Relaxed structures from a DFT study of CH3CHNCH3 adsorbed on Ni/Si-terminated NiSi(010) (axes b < a < c)

They can include metastable forms and reference structures, such as a clean host or a free molecule. Learned potentials proposed many of the starting structures, and made any amorphous part.

A slab (C3H7NNi40Si40), relaxed in rev-vdW-DF2 with the first 32 atoms held:
91
Lattice="11.2008 0 0 -5.6004 10.3126 0 0 0 22.5" pbc="T T F"
Ni 1.742 0.04 6
Ni 7.342 0.04 6
Si -0.473 0.931 6
Si 5.128 0.931 6
Ni 1.058 2.618 6
Ni 6.659 2.618 6
Si 3.273 3.509 6
Si 8.873 3.509 6
Ni 1.742 5.196 6
Ni 7.343 5.196 6
Si -0.473 6.087 6
Si 5.128 6.087 6
Ni 1.058 7.774 6
Ni 6.659 7.774 6
Si -2.328 8.666 6
Si 3.273 8.666 6
Si 2.328 1.647 7.682
Si 7.928 1.647 7.682
Ni -1.058 2.538 7.682
Ni 4.542 2.538 7.682
Si 0.473 4.225 7.682
Si 6.073 4.225 7.682
Ni -1.742 5.117 7.682
Ni 3.858 5.117 7.682
Si -3.273 6.803 7.682
Si 2.328 6.803 7.682
Ni -1.058 7.695 7.682
Ni 4.542 7.695 7.682
Si 0.473 9.382 7.682
Si 6.073 9.382 7.682
Ni -1.742 10.273 7.682
Ni 3.858 10.273 7.682
Si -0.475 0.947 9.338
Ni 1.056 2.62 9.335
Ni 6.646 2.625 9.342
Si 3.26 3.516 9.345
Si 5.148 6.097 9.346
Ni 1.048 7.785 9.338
Si -2.329 8.684 9.345
Si 3.243 8.679 9.328
Ni 1.752 0.049 9.361
Ni 7.333 0.053 9.362
Si 5.125 0.91 9.371
Si 8.862 3.523 9.354
Ni 1.735 5.207 9.396
Ni 7.354 5.211 9.368
Si -0.467 6.074 9.35
Ni 6.671 7.793 9.391
Si 2.351 1.62 11.03
Si 7.905 1.659 11.038
Ni -1.101 2.531 11.026
Ni 4.529 2.524 11.001
Si 0.448 4.162 11.021
Si 6.046 4.21 11.018
Ni 3.871 5.129 11.007
Si 2.344 6.856 11.04
Ni -1.05 7.683 10.982
Ni 4.513 7.721 10.98
Si 6.018 9.431 11.004
Ni 3.847 10.303 11.003
Ni -1.711 5.123 11.087
Si -3.219 6.811 11.057
Si 0.494 9.352 11.074
Ni -1.7 10.243 11.113
Ni 1.762 5.202 12.453
Ni 7.318 5.228 12.544
Ni 6.622 7.843 12.466
Ni 1.712 0.061 12.556
Ni 7.35 0.105 12.603
Ni 1.067 2.615 12.565
Ni 6.64 2.67 12.59
Si 3.201 3.467 12.645
Si -0.319 6.126 12.628
Si 5.209 6.093 12.611
Si -0.427 0.896 12.698
Si 5.211 0.939 12.688
Si 8.766 3.484 12.672
Ni 1.138 7.842 12.675
Si -2.4 8.62 12.709
Si 3.242 8.695 12.666
N -0.389 7.135 14.114
C -1.521 8.063 14.359
H -1.088 8.993 14.781
H -2.951 6.536 14.991
H 1.158 6.068 15.07
C 0.281 6.671 15.345
C -2.555 7.505 15.342
H -3.406 8.197 15.425
H 0.617 7.542 15.931
H -0.387 6.054 15.966
H -2.136 7.368 16.351

A slab (C3H7NNi40Si40), relaxed in rev-vdW-DF2 with the first 32 atoms held:
91
Lattice="11.2008 0 0 -5.6004 10.3126 0 0 0 22.5" pbc="T T F"
Ni 1.742 0.04 6
Ni 7.342 0.04 6
Si -0.473 0.931 6
Si 5.128 0.931 6
Ni 1.058 2.618 6
Ni 6.659 2.618 6
Si 3.273 3.509 6
Si 8.873 3.509 6
Ni 1.742 5.196 6
Ni 7.343 5.196 6
Si -0.473 6.087 6
Si 5.128 6.087 6
Ni 1.058 7.774 6
Ni 6.659 7.774 6
Si -2.328 8.666 6
Si 3.273 8.666 6
Si 2.328 1.647 7.682
Si 7.928 1.647 7.682
Ni -1.058 2.538 7.682
Ni 4.542 2.538 7.682
Si 0.473 4.225 7.682
Si 6.073 4.225 7.682
Ni -1.742 5.117 7.682
Ni 3.858 5.117 7.682
Si -3.273 6.803 7.682
Si 2.328 6.803 7.682
Ni -1.058 7.695 7.682
Ni 4.542 7.695 7.682
Si 0.473 9.382 7.682
Si 6.073 9.382 7.682
Ni -1.742 10.273 7.682
Ni 3.858 10.273 7.682
Ni 1.745 0.04 9.338
Ni 7.359 0.04 9.343
Si -0.457 0.941 9.344
Si 3.271 3.497 9.35
Si 8.855 3.515 9.345
Ni 1.756 5.203 9.338
Si -0.437 6.099 9.325
Si 5.132 6.107 9.344
Si -2.329 8.681 9.333
Si 5.14 0.949 9.352
Ni 1.069 2.636 9.397
Ni 6.65 2.637 9.367
Ni 7.334 5.211 9.387
Ni 1.075 7.789 9.365
Ni 6.648 7.787 9.359
Si 3.282 8.64 9.377
Si 2.35 1.589 11.026
Si 7.954 1.636 11.017
Ni -1.071 2.549 11.008
Si 0.455 4.283 11.046
Ni -1.714 5.143 10.97
Ni 3.86 5.106 10.983
Si -3.223 6.848 11.003
Ni -1.054 7.72 10.989
Si 6.048 9.348 11.031
Si 0.48 9.397 11.028
Ni -1.705 10.27 11.021
Ni 3.873 10.266 10.999
Ni 4.513 2.549 11.084
Si 6.033 4.234 11.059
Si 2.298 6.754 11.086
Ni 4.498 7.657 11.125
Ni 1.036 2.632 12.458
Ni 6.684 2.648 12.544
Ni 7.395 5.262 12.48
Ni 1.736 0.031 12.561
Ni 7.345 0.093 12.582
Si -0.395 0.893 12.638
Si 8.796 3.506 12.623
Si 3.114 3.563 12.613
Ni 1.028 7.842 12.588
Ni 6.694 7.793 12.562
Si 5.221 0.916 12.671
Ni 1.639 5.262 12.706
Si 5.213 6.031 12.711
Si -0.468 6.12 12.666
Si -2.366 8.627 12.7
Si 3.164 8.677 12.657
N 3.221 4.526 14.125
C 4.407 5.383 14.362
H 5.206 4.735 14.784
H 3.268 7.114 15.04
H 1.886 3.208 15.088
C 2.662 3.94 15.358
C 4.138 6.515 15.355
H 5.01 7.186 15.408
H 3.452 3.427 15.935
H 2.203 4.717 15.987
H 3.949 6.136 16.371

A slab (C3H7NNi40Si40), relaxed in rev-vdW-DF2 with the first 32 atoms held:
91
Lattice="11.2008 0 0 -5.6004 10.3126 0 0 0 22.5" pbc="T T F"
Ni 1.742 0.04 6
Ni 7.342 0.04 6
Si -0.473 0.931 6
Si 5.128 0.931 6
Ni 1.058 2.618 6
Ni 6.659 2.618 6
Si 3.273 3.509 6
Si 8.873 3.509 6
Ni 1.742 5.196 6
Ni 7.343 5.196 6
Si -0.473 6.087 6
Si 5.128 6.087 6
Ni 1.058 7.774 6
Ni 6.659 7.774 6
Si -2.328 8.666 6
Si 3.273 8.666 6
Si 2.328 1.647 7.682
Si 7.928 1.647 7.682
Ni -1.058 2.538 7.682
Ni 4.542 2.538 7.682
Si 0.473 4.225 7.682
Si 6.073 4.225 7.682
Ni -1.742 5.117 7.682
Ni 3.858 5.117 7.682
Si -3.273 6.803 7.682
Si 2.328 6.803 7.682
Ni -1.058 7.695 7.682
Ni 4.542 7.695 7.682
Si 0.473 9.382 7.682
Si 6.073 9.382 7.682
Ni -1.742 10.273 7.682
Ni 3.858 10.273 7.682
Si -0.47 0.948 9.335
Ni 1.057 2.622 9.337
Ni 6.644 2.623 9.343
Si 3.259 3.517 9.345
Si -0.467 6.077 9.348
Si 5.148 6.096 9.344
Ni 1.048 7.785 9.336
Si -2.328 8.684 9.345
Si 3.242 8.678 9.328
Ni 1.754 0.048 9.361
Ni 7.331 0.051 9.366
Si 5.124 0.906 9.374
Si 8.862 3.524 9.352
Ni 1.734 5.209 9.398
Ni 7.353 5.212 9.366
Ni 6.67 7.793 9.387
Si 2.352 1.615 11.033
Si 7.917 1.664 11.031
Ni -1.097 2.533 11.023
Ni 4.528 2.528 11.001
Si 0.446 4.166 11.025
Si 6.046 4.213 11.015
Ni 3.87 5.132 11.006
Si 2.342 6.863 11.046
Ni -1.056 7.684 10.983
Ni 4.513 7.719 10.976
Si 6.021 9.426 11.003
Ni 3.853 10.302 10.993
Ni -1.715 5.127 11.079
Si -3.23 6.814 11.062
Si 0.503 9.333 11.083
Ni -1.697 10.239 11.122
Ni 1.762 5.208 12.454
Ni 7.316 5.225 12.545
Ni 6.609 7.842 12.482
Ni 1.708 0.057 12.559
Ni 7.37 0.105 12.59
Ni 1.063 2.612 12.562
Ni 6.652 2.676 12.583
Si 3.194 3.47 12.64
Si -0.317 6.142 12.608
Si 5.208 6.087 12.614
Si -0.431 0.893 12.697
Si 5.239 0.944 12.651
Si 8.777 3.494 12.673
Ni 1.156 7.843 12.707
Si -2.41 8.61 12.714
Si 3.263 8.696 12.673
N -0.427 7.092 14.127
C -1.605 7.958 14.365
H -2.41 7.317 14.789
H -0.451 9.68 15.037
H 0.895 5.759 15.09
C 0.126 6.498 15.359
C -1.326 9.09 15.354
H -2.191 9.769 15.406
H -0.67 5.991 15.935
H 0.59 7.27 15.989
H -1.141 8.713 16.372

A slab (C3H7NNi40Si40), relaxed in rev-vdW-DF2 with the first 32 atoms held:
91
Lattice="11.2008 0 0 -5.6004 10.3126 0 0 0 22.5" pbc="T T F"
Ni 1.742 0.04 6
Ni 7.342 0.04 6
Si -0.473 0.931 6
Si 5.128 0.931 6
Ni 1.058 2.618 6
Ni 6.659 2.618 6
Si 3.273 3.509 6
Si 8.873 3.509 6
Ni 1.742 5.196 6
Ni 7.343 5.196 6
Si -0.473 6.087 6
Si 5.128 6.087 6
Ni 1.058 7.774 6
Ni 6.659 7.774 6
Si -2.328 8.666 6
Si 3.273 8.666 6
Si 2.328 1.647 7.682
Si 7.928 1.647 7.682
Ni -1.058 2.538 7.682
Ni 4.542 2.538 7.682
Si 0.473 4.225 7.682
Si 6.073 4.225 7.682
Ni -1.742 5.117 7.682
Ni 3.858 5.117 7.682
Si -3.273 6.803 7.682
Si 2.328 6.803 7.682
Ni -1.058 7.695 7.682
Ni 4.542 7.695 7.682
Si 0.473 9.382 7.682
Si 6.073 9.382 7.682
Ni -1.742 10.273 7.682
Ni 3.858 10.273 7.682
Si 5.148 0.941 9.346
Ni 1.048 2.629 9.338
Si 3.243 3.523 9.329
Si 8.872 3.528 9.345
Si 5.126 6.104 9.338
Ni 1.045 7.781 9.342
Ni 6.656 7.777 9.335
Si -2.34 8.672 9.345
Ni 1.735 0.05 9.396
Ni 7.354 0.054 9.368
Si -0.467 0.918 9.35
Ni 6.671 2.637 9.391
Ni 1.732 5.21 9.362
Ni 7.352 5.205 9.361
Si -0.476 6.066 9.371
Si 3.262 8.679 9.354
Si 2.344 1.7 11.04
Ni -1.05 2.527 10.982
Ni 4.513 2.565 10.981
Si 6.018 4.275 11.004
Ni 3.847 5.146 11.003
Si -3.249 6.776 11.03
Si 2.305 6.815 11.038
Ni -1.071 7.681 11.001
Ni 4.499 7.687 11.027
Si 6.048 9.318 11.021
Si 0.446 9.367 11.018
Ni -1.729 10.286 11.007
Si 7.982 1.655 11.057
Si 0.494 4.196 11.074
Ni -1.699 5.087 11.113
Ni 3.889 10.279 11.087
Ni 1.762 0.046 12.452
Ni 7.319 0.072 12.544
Ni 6.622 2.686 12.467
Si 5.209 0.937 12.611
Si -0.319 0.97 12.628
Ni 7.313 5.217 12.556
Ni 1.75 5.261 12.603
Ni 1.039 7.827 12.59
Ni 6.667 7.771 12.565
Si -2.399 8.623 12.645
Ni 1.138 2.686 12.675
Si 3.242 3.539 12.666
Si 8.802 3.464 12.709
Si -0.389 6.096 12.688
Si 5.173 6.053 12.698
Si 3.166 8.641 12.672
N -0.388 1.978 14.114
C -1.52 2.907 14.359
H -1.087 3.837 14.781
H 8.252 1.381 14.992
H 1.159 0.911 15.069
C 0.284 1.516 15.344
C 8.648 2.349 15.343
H 7.797 3.041 15.427
H 0.622 2.387 15.928
H -0.384 0.9 15.967
H 9.067 2.212 16.352

A slab (C3H7NNi40Si40), relaxed in rev-vdW-DF2 with the first 32 atoms held:
91
Lattice="11.2008 0 0 -5.6004 10.3126 0 0 0 22.5" pbc="T T F"
Ni 1.742 0.04 6
Ni 7.342 0.04 6
Si -0.473 0.931 6
Si 5.128 0.931 6
Ni 1.058 2.618 6
Ni 6.659 2.618 6
Si 3.273 3.509 6
Si 8.873 3.509 6
Ni 1.742 5.196 6
Ni 7.343 5.196 6
Si -0.473 6.087 6
Si 5.128 6.087 6
Ni 1.058 7.774 6
Ni 6.659 7.774 6
Si -2.328 8.666 6
Si 3.273 8.666 6
Si 2.328 1.647 7.682
Si 7.928 1.647 7.682
Ni -1.058 2.538 7.682
Ni 4.542 2.538 7.682
Si 0.473 4.225 7.682
Si 6.073 4.225 7.682
Ni -1.742 5.117 7.682
Ni 3.858 5.117 7.682
Si -3.273 6.803 7.682
Si 2.328 6.803 7.682
Ni -1.058 7.695 7.682
Ni 4.542 7.695 7.682
Si 0.473 9.382 7.682
Si 6.073 9.382 7.682
Ni -1.742 10.273 7.682
Ni 3.858 10.273 7.682
Si -0.432 0.946 9.312
Ni 1.077 2.642 9.345
Si 8.85 3.532 9.32
Ni 1.761 5.199 9.341
Si 3.242 8.659 9.336
Ni 1.759 0.046 9.351
Ni 7.32 0.047 9.381
Si 5.117 0.944 9.362
Ni 6.636 2.631 9.36
Si 3.298 3.503 9.379
Ni 7.34 5.211 9.358
Si -0.464 6.101 9.354
Si 5.141 6.085 9.351
Ni 1.048 7.787 9.37
Ni 6.673 7.781 9.393
Si -2.326 8.662 9.358
Ni -1.066 2.561 10.941
Ni 3.867 10.29 10.925
Si 2.333 1.648 11.041
Si 7.969 1.684 10.989
Si 0.47 4.236 11.013
Si 6.063 4.198 11.048
Ni -1.716 5.109 11.016
Ni 3.885 5.107 11.041
Si 2.356 6.778 11.026
Ni 4.53 7.686 11.001
Si 6.012 9.405 10.995
Ni -1.741 10.275 11.039
Ni 4.514 2.518 11.129
Si -3.23 6.794 11.073
Ni -1.085 7.699 11.066
Si 0.427 9.383 11.068
Ni 1.606 0.122 12.529
Ni 7.405 0.103 12.481
Ni 1.004 2.651 12.547
Ni 1.097 7.797 12.541
Ni 6.662 7.854 12.509
Ni 6.689 2.616 12.56
Ni 1.735 5.223 12.578
Ni 7.366 5.191 12.567
Si -0.375 6.071 12.637
Si 5.255 6.083 12.636
Si 3.213 8.666 12.627
Si 5.192 0.864 12.749
Si 10.661 0.957 12.661
Si 8.838 3.434 12.684
Si 3.148 3.488 12.694
Si -2.415 8.774 12.718
N 4.512 0.315 14.268
C -1.559 9.238 14.412
H -0.687 8.563 14.58
H 5.514 1.887 15.248
H -3.428 9.713 15.434
C 5.053 0.917 15.49
H -2.913 8.015 15.58
C -2.553 9.055 15.561
H 5.828 0.275 15.952
H 4.257 1.097 16.228
H -2.095 9.267 16.539
